DFT results

Compound  Space group  System  Functional  Workfunction [eV]
WOS (1 0 0) surface  Cmmm  13.8 Å film  PW91  4.8
1T-palladium ditelluride (10-10) surface  -  7.0 Å film  r²SCAN+rVV10  4.9